Calculated properties

Formula & Case & Method & Remark & Infrared intensity (per cell, field normal to the surface) [km/mol] \\
\hline
α-cristobalite SiO2(101) with 4.9 single silanols per nm² & band of the bend of CH bonded to two C and Mg (the 4th highest in wavenumber of 4 such; 3 modes per cell) at the reacting site after the step O-SiMe3* + MgCp2 → O-Mg(C5H5)* + Si(C5H5)Me3 (earlier: SiMe3(NMe2) binds at O-H and loses NMe2 as HNMe2), 1.6 nm² cell & PBEsol & not checked against measurements; the product may have lower forms & 200 \\